PBEsol on HSE06 geometries predicts that a C–Sn defect pair (C_Si–Sn_Si) in α-quartz SiO2 (charge +1, spin 1/2, about C1 symmetry, nucleus: Si with 4 O at 1.61 to 1.62 Å, 4.22 Å from the atom with the most spin) (remark: the isotropic part lacks core polarization) has an isotropic part of the ²⁹Si hyperfine tensor of 1.71 MHz and an axial spin-dipolar term b of the ²⁹Si A-tensor (A∥ = a_iso + 2b) of -0.16 MHz.

r²SCAN on HSE06 geometries gives an Al–In defect pair (Al_Si–In_Si) in Si-I (charge -1, spin 1/2, about C3v symmetry, nucleus: Si with 4 Si at 2.34 to 2.36 Å, 6.17 Å from the atom with the most spin, mean of 3 alike) (remark: the isotropic part lacks core polarization) an isotropic part of the ²⁹Si hyperfine tensor of -17.5 MHz and an axial spin-dipolar term b of the ²⁹Si A-tensor (A∥ = a_iso + 2b) of -3.15 MHz.

DD-PBE0 on HSE06 geometries gives interstitial N next to interstitial N in 4H-SiC (P63mc) (4H polytype, charge -1, spin 1/2, about C1 symmetry, nucleus: Si with 4 C at 1.85 to 1.90 Å, 2.52 Å from the atom with the most spin) (remark: this charge is never the stable one; the isotropic part lacks core polarization) an isotropic part of the ²⁹Si hyperfine tensor of -127 MHz and an axial spin-dipolar term b of the ²⁹Si A-tensor (A∥ = a_iso + 2b) of -11.8 MHz.

DD-PBE0 on HSE06 geometries gives a C–C defect pair (C_Si–C_Si) in beta-Si3N4 (charge -1, spin 1/2, about C1 symmetry, nucleus: Si with 4 N at 1.72 to 1.76 Å, 2.77 Å from the atom with the most spin) (remark: this charge is never the stable one; the isotropic part lacks core polarization) an isotropic part of the ²⁹Si hyperfine tensor of -53.9 MHz and an axial spin-dipolar term b of the ²⁹Si A-tensor (A∥ = a_iso + 2b) of -3.31 MHz.